DFT results

RaGe2O5 [Cmce, #64]
functional: HSE
calculated least direct gap: 3.78 eV
density: 7.29 g/cm³
energy above competing phases: 79 meV/atom

Eu2VO4 (europium vanadium oxide) [I4/mmm, #139], (101)-oriented surface
functional: r²SCAN
work function: 2.6 eV

LiMgAs [F-43m]
functional: RPA on RPBE's orbitals, for r²SCAN+rVV10's lowest face
surface energy by the RPA: 0.81 J/m²

intermetallic YPd8Au2 [C2/m, #12]
functional: r²SCAN
formation energy: -0.4 eV per atom